Calculated properties

Task: estimate the DFT (r2SCAN) result for a 2D sheet of SnHfSe2Te2 (P2/m) (2 layers) (remark: doubtful: the k-mesh, or the interpolation on it, may be too coarse).
Answer: density of states within about 0.2 eV of the Fermi level 0.274 states/eV per atom

Q: What does rev-vdW-DF2 give for a 2D sheet of MnPSe3 (C2/m) (2 layers)?
A: The density of states within about 0.2 eV of the Fermi level is 0.411 states/eV per atom, the spin polarisation near the Fermi level is 50.84 % and the largest spin moment on one atom is 4.022 μB.

Task: estimate the DFT (PBE) result for a (100)-oriented NiPdSi2 surface (P21) (9.0 Å film).
Answer: density of states within about 0.2 eV of the Fermi level 0.376 states/eV per atom

Q: What does PW91 give for a (001)-oriented TiGeSi surface (C2/c) (4.4 Å film)?
A: The density of states within about 0.2 eV of the Fermi level is 0.714 states/eV per atom.

Task: estimate the DFT (PBEsol) result for the (11-20) surface of Nb2CN (R-3m) (9.5 Å film).
Answer: density of states within about 0.2 eV of the Fermi level 0.484 states/eV per atom

Task: estimate the DFT (PBEsol) result for the (11-20) surface of CaMgGe2Si2 (R3m) (3.8 Å film) (remark: doubtful).
Answer: density of states within about 0.2 eV of the Fermi level 0.252 states/eV per atom

Task: estimate the DFT-LDA result for rock-salt TiN (Fm-3m).
Answer: density of states within about 0.2 eV of the Fermi level 0.418 states/eV per atom and mean Fermi velocity 7.131 10⁵ m/s

Q: What does DFT (PBEsol) give for a (100) film of HfTiGeSi3 (about 9 Å thick (on the ordered crystal's own axes))?
A: The density of states within about 0.2 eV of the Fermi level is 0.462 states/eV per atom.

Task: estimate the MS2 result for a (001)-oriented B1 InN surface (13.9 Å film) (remark: doubtful).
Answer: density of states within about 0.2 eV of the Fermi level 0.036 states/eV per atom

Task: estimate the DFT (r2SCAN) result for a (010)-oriented TiNb3O8 surface (Cmmm) (10.4 Å film).
Answer: density of states within about 0.2 eV of the Fermi level 0.550 states/eV per atom

Task: estimate the DFT (PBEsol) result for a (100)-oriented PtZrGe2 surface (Pmn21) (4.1 Å film).
Answer: density of states within about 0.2 eV of the Fermi level 0.541 states/eV per atom

Q: What does DFT (r2SCAN) give for the (001) surface of Fe (Fm-3m) (3.4 Å film) (remark: doubtful)?
A: The density of states within about 0.2 eV of the Fermi level is 2.258 states/eV per atom.